Computed values

When F substituting for O (FO) in LiTlHPO₃ (C2) (4c position, (x, y, z) = (0.14, 0.19, 0.27)) is calculated with r2SCAN+rVV10 with HSE06 band edges, the transition level (+1/−1) above Ev is 3.45 eV and the transition level (+1/−1) below Ec is 1.69 eV.
We ran r2SCAN+rVV10 with HSE06 band edges on a Se-on-Cd antisite (SeCd) in CdZnSe₂ (P4̄m2) (remark: further charges may be stable) and found that its double donor level (+2/+1) above Ev is 0.09 eV, its double donor level (+2/+1) below Ec is 1.75 eV, its donor level (+1/0) above Ev is 0.46 eV, its donor ionization energy (+1/0) is 1.38 eV, its transition level (0/−2) above Ev is 1.65 eV and its transition level (0/−2) below Ec is 0.19 eV.
We ran HSE06 on O vacancy in BaGe2O5 (Cmce) (site 8e at 0.25 0.25 0.25) (remark: further charges may be stable) and found that its transition level (+2/0) above Ev is 3.15 eV and its transition level (+2/0) below Ec is 0.76 eV.
When a substitutional Sm impurity at the Cu site in tetragonal Cu$_3$Ga$_3$SiSe$_8$ (P$\bar{4}$, #81) (Wyckoff position 1a (0, 0, 0)) is calculated with HSE06 (remark: further charges may be stable; 4f levels left out), the transition level (+2/0) above Ev is 1.58 eV and the transition level (+2/0) below Ec is 0.40 eV.
When I substituting for Se (ISe) in BiSe₂ (C2/m) (4i Wyckoff site with reduced coordinates (0.35, 0, 0.39)) is calculated with HSE06, the donor level (+1/0) above Ev is 1.03 eV and the donor ionization energy (+1/0) is 0.00 eV.
When a vacant Zn site (Va_{Zn}) in AgZnVO₄ (I4̄) is calculated with HSE06 (remark: further charges may be stable), the acceptor ionization energy (0/−1) is 0.63 eV, the acceptor level (0/−1) below Ec is 3.14 eV, the double acceptor level (−1/−2) above Ev is 1.56 eV and the double acceptor level (−1/−2) below Ec is 2.20 eV.
We ran r2SCAN+rVV10 with HSE06 band edges on H in an interstitial position (Hᵢ) in BaS₂ (C2/c) and found that its donor level (+1/0) above Ev is 1.40 eV, its donor ionization energy (+1/0) is 1.31 eV, its acceptor ionization energy (0/−1) is 1.45 eV and its acceptor level (0/−1) below Ec is 1.25 eV.
We ran r2SCAN with HSE06 band edges on a vacant Sr site (VSr) in SrZnPF (P4/nmm) and found that its acceptor ionization energy (0/−1) is 0.05 eV, its acceptor level (0/−1) below Ec is 1.66 eV, its double acceptor level (−1/−2) above Ev is 0.20 eV and its double acceptor level (−1/−2) below Ec is 1.51 eV.